Calculated properties

formula  case  functional  remark  result
dissociation of adsorbed Si2 into 2 adsorbed Si atoms on Ru(10-15)  -  optB88-vdW//rev-vdW-DF2  the same calculation in rev-vdW-DF2 missed its lab check; an adsorbate's atoms are at most weakly bonded to each other  activation energy from the adsorbed reactant 0.63 eV
reaction of [B(OH)3] with C6H6O2 in water to give [B(C6H5O2)(OH)2] and H2O  ligand, in any protonation state: catecholate  ωB97M-V/C-PCM//B3LYP-D4 with no outer waters  not checked against measurements, and ωB97M-V/SMD's mean absolute error on binding constants is 8.1 log units  log Keq at 25 °C -4.2
aqueous conversion of [CeF(H2O)7]³⁺ (square antiprismatic, singlet) to [CeF(H2O)6]³⁺ (pentagonal bipyramidal, singlet)  balanced by liquid water  r2SCAN-D4/SMD//B3LYP-D4 with no outer waters  not checked against measurements  ΔG°(25 °C) 19.3 kJ/mol
O at an interstitial site in amorphous In-Ga-Zn oxide (In:Ga:Zn = 1:1:4 at. ratio)  at a site where it rests at charge 0 as a peroxide ion, with O bonded to Zn at 1.94 Å, Zn at 2.02 Å, Zn at 2.26 Å, and O bonded to In at 2.11 Å, In at 2.19 Å  HISS  a learned potential made the glass; not checked against measurements, and a related check on crystals missed; a single hole may be bound too weakly; one site in one model  (0/−) level's depth below the conduction band minimum -0.17 eV; (−/2−) level's depth below the conduction band minimum 2.31 eV; (0/−) level relative to the valence band maximum 3.41 eV; (−/2−) level relative to the valence band maximum 0.93 eV
reaction of SiH2Cl2 with Si2H6 to form SiH3SiH2Cl and SiH3Cl in the gas phase  -  ωB97M-V//ωB97X-D3(BJ)  not checked against measurements  298 K activation enthalpy for the singlet channel measured from the separated-reactant asymptote 226.9 kJ/mol
amorphous TiO2 surface with an OH density of 4.1 nm⁻²  reaction O-H* + MoO2Cl2 → O-MoO2Cl* + HCl at a full inhibitor layer of aniline (bound by aniline + OH* → C6H6N* + H2O; 2.7 per nm²), less one molecule per cell,, 1.46 nm² cell  r2SCAN+rVV10  not checked against measurements; one patch of a glass that a learned potential made  transition-state energy relative to the separated reactants -0.46 eV; activation barrier from the adsorbed state 0.99 eV; ΔETS, inhibited minus uninhibited surface, each at its best site 0.40 eV; ΔE, separated reactants → adsorbed products -1.00 eV; overall energy change of reaction from isolated reactants to isolated products -0.52 eV
Zn and Sn co-doped wurtzite GaN (8.33% and 8.33% of cation sites, respectively)  stress-free, one quasi-random Ga40Zn4Sn4N48 cell  r2SCAN+rVV10  -  average Born dynamical charge of N transverse to the c axis -2.65 e; mean Z*zz of N (z ∥ c) -2.79 e
β-silicon nitride  oxygen interstitial defect complexed with silicon-site carbon, charge -1, spin 1/2, about C1 symmetry, nucleus: N with 3 Si at 1.72 to 1.76 Å, 2.92 Å from the atom with the most spin  r2SCAN on HSE06 geometries  this charge is never the stable one  ¹⁴N nuclear quadrupole coupling constant -1.78 MHz; Voronoi atomic spin population ρ 0.053 electrons
AlN(10-10), outermost Al atoms each bonded to one NH2, outermost N atoms each bonded to one H  reaction N-H* + AlEt3 → N-AlEt2* + C2H6 (first ligand exchange), 0.93 nm² cell  ωB97M-V//r2SCAN+rVV10  not checked against measurements  adsorption energy before reaction (negative if bound) -1.65 eV; reaction energy after desorption of the gaseous product, relative to the separated reactants -2.30 eV; reaction energy ΔE, separated reactants → separated products, at the most favorable site found -2.72 eV; reaction energy from separated reactants to adsorbed products, before desorption -2.66 eV; energy of desorption of the gaseous product 0.36 eV
tantalum–gold neutral-atom pair in isolation  lowest electronic state found, relative to the separate atoms  scalar-relativistic r2SCAN  not checked against measurements  interaction energy ΔE_int at 1 Å 304.0 eV
the reaction cyclo[CH2CH2CHCHCH]* → CpH* + H* on Si-terminated TiSi(210) (axes b < c < a)  -  RPBE//rev-vdW-DF2  not checked against measurements  ΔE_rxn (species adsorbed separately) 0.49 eV
chlorine at a Σ19 [1-10](116) symmetrical tilt grain boundary in body-centered cubic molybdenum  interstitial, 3.27 solute atoms per nm²  LAK + Landauer transport  the same calculation in r2SCAN missed its lab check on pure metals' clean boundaries; the solute changed the boundary's structure; may not be converged  added area-specific resistance vs. the undoped boundary 0.542 fΩ m²; areal resistance 1.44 fΩ m²; average electron reflection coefficient 63.2 %; area-normalised Landauer conductance, G/A 0.4395 ×10¹⁵ S/m²
bare W(110)  C atom (in CH3Al; bonded to 3 H and Al) of reacted AlMe3 (split into CH3Al (on W) and 2 × CH3 (on W)), coverage 0.88 per nm²  r2SCAN+rVV10  other products may be lower  d_C-H 1.09 Å; d_C-Al 1.96 Å; height h above the top non-H atom of the adsorbate-free slab 4.0 Å
otherwise bare Si(001)-2×1 with a single-atomic-layer Ge termination  reaction SiH3* → SiH2* + H* (decomposition of an adsorbed fragment; the group's H moves to a surface Ge atom that is three or more bonds from its site, and its Si atom bonds to a surface Ge atom that is two bonds from its site) at the two atoms of one dimer (Ge-SiH3 and Ge-H), 2.36 nm² cell  rev-vdW-DF2//r2SCAN+rVV10  not checked against measurements; a state with two lone dangling bonds may have a lower, spin-polarized form  E_rxn 0.46 eV
a-In–Ga–Zn–O with cation ratio In:Ga:Zn = 2:1:2  O atom (bonded to 2 In and 2 Ga; 3.24 Å from the defect) at an O vacancy (charge +2; the missing O was bonded to 2 In, 1 Ga and 1 Zn; nearest metals Zn at 1.9 Å, Ga at 2.0 Å, In at 2.4 Å, In at 2.6 Å and Ga at 3.3 Å)  HSE06 on r2SCAN geometries  such values missed their lab check; a learned potential made the glass  ¹⁷O quadrupole coupling C_Q (eQV_zz/h) 2.14 MHz
elementary step cyclo[CH(SiCl2)CHCHCHCH]_ads → Cp_ads + SiCl2_ads at the silicon-terminated NiSi2(111) surface  -  RPBE//rev-vdW-DF2  not checked against measurements  ΔE_rxn (species adsorbed separately) 0.37 eV
a 4-atom Ta cluster on bare TiN(100)  lowest heaped or upright form  r2SCAN+rVV10  -  r_min(Ta-Ta) within the cluster 2.57 Å; shortest adsorbate–N(surface) distance 2.04 Å; Bader net charge on the supported cluster (positive = electron-deficient) 0.59 e; ms of the cluster (Hirshfeld, net) 3.8 Bohr magnetons; binding energy of the cluster to the surface, relative to the free cluster in the same frozen geometry (positive if bound) 7.64 eV
gas-phase ligand-exchange reaction CuCl + SiH2Cl2 → CuH + SiHCl3  -  r2SCAN-D4//ωB97X-D3(BJ)  not checked against measurements; the saddle lies below the separated products  298 K activation enthalpy for the singlet channel measured from the separated-reactant asymptote -30.2 kJ/mol
freestanding (-111)-oriented monoclinic ZrO2 (P21/c) thin film with a thickness of 6 cation layers  bare, doped with 1 Ti for Zr per 44 Å² cell, dopants in the outermost cation layer  one-shot HSE06 on r2SCAN+rVV10 orbitals and geometries  not checked against measurements; the k-mesh can miss a band edge  ionisation energy at the face closer to the dopants 7.80 eV; ionization energy at the surface far from the dopants 7.60 eV; electron affinity of the surface near the dopants 2.69 eV; electron affinity of the far surface 2.48 eV; calculated band-gap energy (counting any surface states) 5.1 eV
reaction CHC(a) → C2(a) + H(a) on PtSi(011), Si termination, b < a < c axis convention  -  r2SCAN+rVV10//rev-vdW-DF2  not checked against measurements  ΔE_rxn (species adsorbed separately) 0.77 eV
atomic N adsorbed on bare cubic TaN(100), distorted  coverage 0.65 per nm²  r2SCAN+rVV10  the thin slab distorts; the surface is metastable, as it has a lower form; a bond of the surface opens  shortest interfacial N-Ta bond, adsorbate N to substrate Ta 1.71 Å
tetragonal P42/nmc Hf0.5Zr0.5O2 with Y substituting 12.5% of the cation sites and charge-compensating vacancies on 3.12% of the O sites  clamped to the polar phase's (111) plane at -2% biaxial strain, in its own lowest orientation, one quasi-random Hf14Zr14Y4O62 cell  HSE06 on r2SCAN+rVV10 geometries  not checked against measurements  calculated band-gap energy (counting any defect levels) 5.7 eV
non-crystalline Al2O3 layer over a non-crystalline InGa3Zn2O8 underlayer  In atom (bonded to 6 O at 2.09 to 2.38 Å; 6.5 Å into the amorphous InGa3Zn2O8 from the interface) in a stack  HSE06  one small model of the interface  IAO partial charge on In in the ground state 1.19 e
a-In–Ga–Zn–O with cation ratio In:Ga:Zn = 3:2:1  metal with the most spin at an O vacancy (charge +1)  r²SCAN  not checked against measurements; a learned potential made the glass; this method's Ga and In couplings were 30 to 70% too small in two measured radicals; the isotropic part lacks core polarization; such forms are almost never the stable ones; some sites may ionize in a larger cell  isotropic ⁶⁹Ga hyperfine coupling (mean over 9 sites where that is Ga) 1677 MHz; isotropic ⁶⁹Ga hyperfine coupling (lowest of 9 sites where that is Ga) 743 MHz; isotropic ⁶⁹Ga hyperfine coupling (highest of 9 sites where that is Ga) 3140 MHz; scatter (1σ) of the isotropic ⁶⁹Ga hyperfine coupling (over 9 sites where that is Ga) 779 MHz